Calculated properties

* GaMg2PtSr, (100)-oriented film, approx. thickness 9 Å, In instead of the outermost Ga: PBEsol avg. NN distance rNN 2.698 Å, thickness t measured between outermost atomic centres 7.290 Å, first-neighbor distance from a substitutional site to the film's host atoms 2.612 Å
* CrMo4V4 (1 1 0) [I4/mmm], film thickness 19.2 Å: r²SCAN avg. NN distance rNN 2.566 Å, film thickness t from the outermost nuclear positions 17.05 Å, shortest nearest-neighbor distance 2.452 Å
* Zr3S2Se4 [C2/m], sheet, 1 layer: r2SCAN+D3(BJ) avg. NN distance rNN 2.614 Å, thickness t measured between outermost atomic centres 3.216 Å, unit-cell parameter a 3.759 Å, lattice parameter b 19.50 Å
* Au3Bi3Sn (10-11) [R-3], film thickness 13.6 Å: PBEsol avg. NN distance rNN 2.809 Å, film thickness t from the outermost nuclear positions 11.40 Å, shortest nearest-neighbor distance 2.746 Å
* Co3CuPt4 (1 1 0) [P4/mmm], film thickness 5.7 Å: r²SCAN avg. NN distance rNN 2.614 Å, film thickness t from the outermost nuclear positions 3.823 Å, shortest nearest-neighbor distance 2.585 Å
* ordered In0.6Ga0.4P0.4As0.6 (0 1 0) [Cm], film thickness 8.2 Å: HSE06 avg. NN distance rNN 2.455 Å, film thickness t from the outermost nuclear positions 7.045 Å, shortest nearest-neighbor distance 2.332 Å
* ClLuO3Se (0 1 0) [Pnma], film thickness 6.8 Å: HSE06 avg. NN distance rNN 1.930 Å, film thickness t from the outermost nuclear positions 5.883 Å, shortest nearest-neighbor distance 1.677 Å
* BGa2P3 (0 1 0) [Cm], film thickness 5.4 Å: r²SCAN avg. NN distance rNN 2.096 Å, film thickness t from the outermost nuclear positions 4.158 Å, shortest nearest-neighbor distance 1.955 Å
* GeI3Tl (0 1 0) [Pnma], film thickness 8.6 Å: HSE06 avg. NN distance rNN 2.888 Å, film thickness t from the outermost nuclear positions 7.228 Å, shortest nearest-neighbor distance 2.705 Å
* BRu3 (1 1 0) [Cmcm], film thickness 5.3 Å: r²SCAN avg. NN distance rNN 2.078 Å, film thickness t from the outermost nuclear positions 4.271 Å, shortest nearest-neighbor distance 2.002 Å
* ordered Cd0.8Hg0.2O (0 0 1) [I4/m], film thickness 4.7 Å: r²SCAN avg. NN distance rNN 2.347 Å, film thickness t from the outermost nuclear positions 2.512 Å, shortest nearest-neighbor distance 2.334 Å
* Ag2GeHgS2Se2 (1 1 0) [Fmm2], film thickness 8.6 Å: HSE06 avg. NN distance rNN 2.352 Å, film thickness t from the outermost nuclear positions 9.520 Å, shortest nearest-neighbor distance 2.179 Å
* Pd4AuIn [C2/m], (010) surface, 3.9 Å film: r²SCAN avg. NN distance rNN 2.743 Å, film thickness t from the outermost nuclear positions 1.964 Å, shortest nearest-neighbor distance 2.732 Å
* Pb2O3 [P21/c], (001) surface, 14.4 Å film: r²SCAN avg. NN distance rNN 2.149 Å, film thickness t from the outermost nuclear positions 13.48 Å, shortest nearest-neighbor distance 2.013 Å
* MoNi3 (10-10) [P63/mmc], film thickness 8.7 Å: r²SCAN avg. NN distance rNN 2.431 Å, film thickness t from the outermost nuclear positions 6.996 Å, shortest nearest-neighbor distance 2.377 Å
* ordered MoSe1.5Te0.5 [P2/m], freestanding sheet, 1 layer thick: HSE06+D3 avg. NN distance rNN 2.538 Å, thickness t measured between outermost atomic centres 3.519 Å, unit-cell parameter a 3.320 Å, lattice parameter b 5.739 Å
* CrS6V2 [C2/m], freestanding sheet, 1 layer thick: r2SCAN+D3(BJ) avg. NN distance rNN 2.343 Å, thickness t measured between outermost atomic centres 2.888 Å, unit-cell parameter a 3.260 Å, lattice parameter b 17.04 Å
* CsPbBr3 (cesium lead tribromide) [Cmcm], (1 0 0) slab, film thickness 8.9 Å: HSE06 avg. NN distance rNN 2.995 Å, film thickness t from the outermost nuclear positions 7.461 Å, shortest nearest-neighbor distance 2.773 Å
* Ba2Se3 (0 1 0) [Cmc21], film thickness 13.2 Å: PBEsol avg. NN distance rNN 2.868 Å, film thickness t from the outermost nuclear positions 12.87 Å, shortest nearest-neighbor distance 2.403 Å
* InGaBSb3 [Imm2], (100) surface, 4.1 Å film: r²SCAN avg. NN distance rNN 2.454 Å, film thickness t from the outermost nuclear positions 5.276 Å, shortest nearest-neighbor distance 2.198 Å
* Pt2S3Se3V [Cm], freestanding sheet, 1 layer thick: r2SCAN+D3(BJ) avg. NN distance rNN 2.389 Å, thickness t measured between outermost atomic centres 3.102 Å, unit-cell parameter a 3.540 Å, lattice parameter b 17.88 Å
* Cu2Al, (001) film, about 8 Å thick ({0001} on the underlying hexagonal axes), with Sn for the outermost Al: PBEsol avg. NN distance rNN 2.549 Å, thickness t measured between outermost atomic centres 7.328 Å, first-neighbor distance from a substitutional site to the film's host atoms 2.611 Å
* GeI2 (germanium diiodide) [R-3m], freestanding sheet, 3L: r2SCAN+rVV10 avg. NN distance rNN 3.001 Å, thickness t measured between outermost atomic centres 17.29 Å, average layer-to-layer distance 6.899 Å
* Ba2S3SeTi (0 1 0) [Immm], film thickness 9.8 Å: r²SCAN avg. NN distance rNN 2.624 Å, film thickness t from the outermost nuclear positions 8.393 Å, shortest nearest-neighbor distance 2.377 Å